MgSnSSe in R3m, (112̄0)-oriented surface, 5.9 Å thick film | HSE06@PBE | E_vac − E_VBM: 5.2 eV
Zr3CN in R-3 | RPBE | electronic density of states near the Fermi level (within about 0.4 eV): 0.600 states/eV per atom